First-principles data

YFBr2, neutral V_Br in a sheet, simulation box of 36 atoms / DFT-HSE06 (remark: doubtful) / EA 3.23 eV
orthorhombic AgInPtO4 (Imma, no. 74) / DFT-HSE06 / computed widest band gap in the vicinity of the Fermi level 1.982 eV / computed highest occupied to lowest unoccupied eigenvalue gap 1.982 eV
TiMo (Pmmn) / PET-OMat-S (machine-learned potential) / volume per atom 16.1 Å3/atom
(110)-oriented tetragonal Y5PtAu4 surface (P4/mmm, no. 123), 5.0 Å thick layer / DFT-HSE06 / computed bandgap energy 0.00 eV
cubic Zr6BiSb (Pm-3, no. 200), Ag_Bi, 1 out of 4 / r2SCAN-L (remark: doubtful: it includes the strain energy of another functional's geometry) / substitution energy E_sub 0.81 eV
La8PtAu2, (110) film, about 10 Å thick (on the ordered crystal's own axes), with Lu for the outermost La / DFT-HSE06 / computed bandgap energy 0.00 eV
zircon-type ZrSiO4, Fe_Zr, 1 out of 6 / DFT-PBEsol (remark: doubtful: the moment doesn't fit the electron count, so bands are partly filled on this k-mesh) / total spin magnetic moment of the cell 4.263 Bohr magnetons / largest local spin magnetic moment μ_spin 3.733 Bohr magnetons
trigonal Ba3Ti2MoO9 (P-3m1, no. 164), neutral V_Ba (site 1 of 2), simulation box of 30 atoms / mBEEF / average DOS within approximately ±0.4 eV of the Fermi level 0.253 states/eV per atom
tetragonal TaW6Al (P4/mmm, no. 123), Ge_Al, 1 out of 4 / DFT-PBEsol / average DOS within approximately ±0.4 eV of the Fermi level 0.680 states/eV per atom
hexagonal SrZnGe (P-6m2, no. 187) / DFT-PBEsol / volume per atom 24.0 Å3/atom
FrPbBi (Imm2) / PET-MAD-S 1.6 (machine-learned potential) (remark: doubtful: it relaxed to a cell whose proportions differ from the given one's by over 8%) / lowest ω_opt(Γ) (< 0 if imaginary) 27.76 cm^-1
Te2Se (R3m), sheet, 1 layer / HSEsol (remark: doubtful) / EA 4.89 eV
Hf2RhNiCu2Al2 (P-4m2), Ru substituting for Rh, 1 in 4 / DFT-PBEsol / average DOS within approximately ±0.4 eV of the Fermi level 0.527 states/eV per atom
monoclinic Hf2TiN3 (P2_1/m, no. 11), S_N (next to 5 Hf and 1 Ti), 1 out of 12 / DFT-PBEsol / average DOS within approximately ±0.4 eV of the Fermi level 0.361 states/eV per atom
(110)-oriented cubic PbPo surface (Fm-3m, no. 225), 11.6 Å thick layer / DFT-PBEsol / surface energy per unit area 0.40 J m-2
tetragonal CaRhN (P4/mmm, no. 123) / DFT-r2SCAN / a 3.589 Å / lattice parameter c 3.745 Å / mass density 5.404 g/cm³ / mean nearest-neighbour distance 2.094 Å / minimum interatomic distance 1.872 Å